First-principles data

## InSbS2 (Cm)
evGW0@r2SCAN results
calculated electronic band gap: 0.63 eV

## tetragonal ordered Mg<sub>0.4</sub>Cd<sub>0.6</sub>S<sub>0.8</sub>Te<sub>0.2</sub> (#119), substitutional gold impurity at the cadmium site (AuCd) (next to 4 S), sublattice concentration 1/15
r2SCAN+D3(BJ) results
remark: doubtful: it includes the strain energy of another functional's geometry
energy of substitution: 2.80 eV

## tetragonal aluminum sulfide (Al<sub>2</sub>S<sub>3</sub>) (#109), neutral sulfur vacancy (VS) (2-fold site), 40-atom host supercell
RS-DDH results
calculated width of the largest electronic gap close to E<sub>F</sub>: 4.611 eV
calculated energy gap between occupied and unoccupied states: 4.611 eV
experiment: undoped Al2S3 (P61): band gap 4.1 eV

## CdNaRbO<sub>2</sub>, (001)-oriented slab, thickness: approx. 7 Å, indexing: ordered cell, substitution: Tl for outermost Rb
HLE17 results
electron affinity χ: 2.69 eV